compound & space group & system & functional & remark & result \\
\hline
BaTb2O4 & P21/m & - & DFT (r2SCAN) & - & density ρ 7.78 g/cm³; energy relative to the most stable decomposition products 16 meV per atom \\
Ti4Ge7MoF32 & Pm & - & r2SCAN+U+rVV10 & the magnetic order is undecided & total magnetic moment per atom 0.09 Bohr magnetons per atom \\
CuTaS2 (0001) & P-3m1 & slab: large & RPBE & - & *OH adsorption energy ΔE from RPBE 1.68 eV \\
Ba3ZnO4 & I-43d & - & a learned potential, on slabs that it relaxed and DFT didn't & - & area-weighted surface energy of the Wulff shape (MLIP-relaxed slabs, no DFT relaxation) 0.47 J/m²; relative area of the predominant {hkl} family on the equilibrium crystal shape (ECS), from MLIP-optimized slabs without DFT reoptimization 100 %; Wulff shape flatness (MLIP-relaxed slabs, no DFT relaxation) 1; elongation of the Wulff construction from slabs optimized with a machine learning interatomic potential but not with DFT 1; ECS sphericity from MLFF-relaxed slabs without DFT relaxation 0.81 \\
ordered BeSiSb0.25As1.75 & P1 & - & DFT (r2SCAN) & - & total magnetic moment per atom 0.00 Bohr magnetons per atom \\
Re8OsSiAs20 & C2/m & - & hybrid DFT (HSE06) & - & calculated band gap 0.00 eV \\
anatase-type ZrO2 & I41/amd & interstitial He & DFT (r2SCAN) & - & change in the cell's net magnetic moment due to a single helium interstitial 0.00 Bohr magnetons \\
KNa2BiO4 & P2/c & gap: HSE06 & the Bethe-Salpeter equation (on r2SCAN's bands) & - & S_1 exciton binding energy (BSE) 0.885 eV; energy of the first bright exciton relative to the lowest singlet exciton 348 meV; energy difference ΔE between the first non-dark singlet state and the lowest singlet state 0.000 meV; total oscillator strength of the first bright excitonic transition 0.49 per nm³; oscillator strength of the first bright exciton along its strongest polarization direction 1.5 per nm³; singlet–triplet exchange splitting of the lowest exciton 331.3 meV \\
Mn2InN & P63/mmc & compare: mixture & DFT-LDA & - & calculated LDA band gap 0.00 eV \\
Ti3W4C7 & P63/mmc & - & DFT (r2SCAN) & - & formation energy -0.53 eV/atom \\
Cu2Si2O5 & I422 & - & r2SCAN+U+rVV10 & - & proportion of the equilibrium particle surface occupied by the dominant facet type 65 %; degree of elongation of the equilibrium particle shape 1 \\
NiAs-type MgS & P63/mmc & - & HSEsol & - & calculated band gap 4.44 eV \\
arsenopyrite-type RuSbTe & P21/c & - & r2SCAN+rVV10 & - & formation energy -0.39 eV/atom \\
Mg3SiO & C2/c & - & r2SCAN+rVV10 & - & formation energy -1.18 eV/atom \\
ZrTiSi & I4/mmm & - & DFT (PBEsol) & - & elastic shear modulus 70 GPa; E 180 GPa \\
Tl6W2TeO18 & P42/mnm & - & r2SCAN+rVV10 & - & density ρ 9.32 g/cm³; energy relative to the most stable decomposition products 81 meV per atom; E_coh 4.42 eV/atom \\
cubic antiperovskite Mg3AsN & - & - & r2SCAN+rVV10 & - & density ρ 3.64 g/cm³; energy relative to the most stable decomposition products -49 meV per atom; E_coh 3.58 eV/atom \\
KCuHgHfO4 & P2/m & - & hybrid DFT (HSE06) & - & calculated band gap 3.04 eV \\
MnFe6Ge6 & P6/mmm & - & DFT (r2SCAN) & - & elastic shear modulus 73 GPa; E 182 GPa \\
CsNb12C6O6 & P-31m & - & DFT (r2SCAN) & - & total magnetic moment per atom 0.00 Bohr magnetons per atom \\
ordered CsIn0.5Ga0.5Te0.5S1.5 & Cm & - & evGW0 & - & calculated band gap 4.27 eV \\
ScTiW2 & P4/nmm & - & DFT (r2SCAN) & - & formation energy 0.04 eV/atom \\
GaSiTe & R-3m & - & hybrid DFT (HSE06) & - & calculated minimum direct band gap 1.64 eV; calculated band gap with SOC 1.12 eV \\
Mg2Cu3Ga (02-21) & R-3m & - & DFT (r2SCAN) & - & E_surf 1.39 J/m² \\